Calculated properties

According to r²SCAN+rVV10, Ra2NF [R-3m] has a shortest Ra–N distance of 2.84 Å and a shortest Ra–F distance of 3.00 Å.
At the r2SCAN level, Ba2NiAgZn6 [Fm-3m] shows a shortest Ni–Zn distance of 2.31 Å, a shortest Ag–Zn distance of 2.54 Å and a shortest Ba–Zn distance of 3.43 Å.
According to r2SCAN, K3TlP2O7 [C2221] has a shortest P–O distance of 1.52 Å, a shortest Tl–O distance of 2.57 Å and a shortest K–O distance of 2.63 Å.
At the r2SCAN level, Hf2ReRh [Fm-3m] shows a shortest Hf–Re distance of 2.82 Å and a shortest Hf–Rh distance of 2.82 Å.
At the r2SCAN level, NdZn5 [P6/mmm] shows a shortest Zn–Zn distance of 2.59 Å and a shortest Nd–Zn distance of 3.09 Å.
According to r²SCAN+rVV10, Zn3Al2Te6 [R3] has a shortest Zn–Te distance of 2.56 Å and a shortest Al–Te distance of 2.63 Å.
At the r²SCAN+rVV10 level, Ba2LaPt [Amm2] shows a shortest La–Pt distance of 2.96 Å and a shortest Ba–Pt distance of 3.29 Å.
At the r2SCAN level, CaGaIrO6 [P-31c] shows a shortest Ir–O distance of 1.90 Å, a shortest Ga–O distance of 1.97 Å and a shortest Ca–O distance of 2.37 Å.
According to r²SCAN+rVV10, Rb2TiTeSe2 [Cmcm] has a shortest Ti–Se distance of 2.52 Å, a shortest Ti–Te distance of 2.59 Å and a shortest Rb–Se distance of 3.43 Å.
According to r2SCAN, Cu3Al [Pnma] has a shortest Cu–Al distance of 2.51 Å.
At the r2SCAN level, Zr2CrPd [P4/mmm] shows a shortest Zr–Cr distance of 2.84 Å and a shortest Zr–Pd distance of 2.90 Å.
According to r²SCAN+rVV10, Sr2SnS4 [Cmmm] has a shortest Sn–S distance of 2.59 Å and a shortest Sr–S distance of 2.95 Å.
According to r2SCAN, Hf4NiCuSb2 [Pm] has a shortest Ni–Sb distance of 2.56 Å, a shortest Cu–Sb distance of 2.57 Å, a shortest Hf–Ni distance of 2.65 Å and a shortest Hf–Cu distance of 2.70 Å.
According to r2SCAN, KCu(HSeO3)2Cl [P2/c] has a shortest H–O distance of 1.00 Å, a shortest Se–O distance of 1.70 Å, a shortest Cu–O distance of 1.96 Å, a shortest Cu–Cl distance of 2.62 Å and a shortest K–O distance of 2.77 Å.
At the r2SCAN level, L10 AgAu shows a shortest Ag–Ag distance of 2.89 Å and a shortest Au–Au distance of 2.89 Å.
According to r2SCAN, Y3Cu3Ga8 [C2/m] has a shortest Cu–Ga distance of 2.42 Å, a shortest Ga–Ga distance of 2.63 Å and a shortest Y–Ga distance of 2.99 Å.
At the r2SCAN level, EuB12H12 [P31c] shows a shortest B–H distance of 1.19 Å and a shortest Eu–H distance of 2.55 Å.
According to r2SCAN, Hf4C2As [Cmcm] has a shortest Hf–C distance of 2.26 Å and a shortest Hf–As distance of 2.63 Å.
At the r²SCAN+U level, Tl3PbNi2F9 [P-3m1] shows a shortest Ni–F distance of 1.98 Å, a shortest Pb–F distance of 2.42 Å and a shortest Tl–F distance of 2.85 Å.
According to r2SCAN, CaYPd2 [P4/mmm] has a shortest Ca–Pd distance of 3.02 Å and a shortest Y–Pd distance of 3.02 Å.
At the r²SCAN+U level, Ag3NpCl7 [Cm] shows a shortest Ag–Cl distance of 2.48 Å and a shortest Np–Cl distance of 2.61 Å.
At the r2SCAN level, Ca3Ag8Ga3 [Immm] shows a shortest Ag–Ga distance of 2.63 Å and a shortest Ca–Ag distance of 3.20 Å.
At the r2SCAN level, Mg6ZnGa [Amm2] shows a shortest Mg–Mg distance of 2.99 Å, a shortest Mg–Zn distance of 3.00 Å and a shortest Mg–Ga distance of 3.01 Å.
At the r²SCAN+rVV10 level, C20H16Br2CuN8O8 [P-1] shows a shortest O–H distance of 1.01 Å, a shortest N–H distance of 1.04 Å, a shortest C–H distance of 1.07 Å, a shortest C–O distance of 1.23 Å, a shortest C–C distance of 1.34 Å and a shortest C–N distance of 1.34 Å.